Computed values

DFT (PBE) predicts that In4SbN3 (space group P-43m) (remark: doubtful) has a DOS near EF (about ±0.4 eV) of 0.253 states/eV per atom.

PET-OMAD-S (machine-learned potential) gives HfTiCN (space group P3m1) a mean atomic volume of 11 Å³/atom.

DFT (PBEsol) predicts that 4H hexagonal silver (at 7.5 GPa) has a ρ(300 K) of 2 uOhm cm. When Ag (Fm-3m) at ambient pressure is measured, the resistivity is 1.6 μΩ cm (bulk).

DFT (PBEsol) predicts that ordered Zr0.25Ti0.75N (space group P4/mmm, No. 123) has a ρ(300 K) of 21 uOhm cm.

DFT (PBEsol) predicts that B3 beryllium telluride (at 2 GPa) has a lattice constant a of 5.554 Å, a calculated density of 5.296 g/cm³, a mean NN distance of 2.405 Å, a d_min(Te–first shell) of 2.405 Å, a longest Te–X distance (X = first-shell neighbor) of 2.405 Å and a volume change of -3.065 %. Experimentally, BeTe (F-43m) at ambient pressure has a density of 5.09 g/cm³. Experimentally, BeTe (sphalerite, F-43m) at ambient pressure has a = 5.626 Å (298 K).

DFT (PBEsol) predicts that ZrMoN (space group P3m1) has a ρ(300 K) of 19 uOhm cm.

AM05 predicts that D022 vanadium trialuminide has a mean magnitude of the group velocity on the Fermi surface of 2.201 10⁵ m/s.

GW (G0W0 from PBE) gives rock-salt strontium selenide a calculated bandgap energy of 3.5 eV. As measured, SrSe (Fm-3m) has an optical gap of 3.73 eV (NaCl type, 300 K, absorption edge).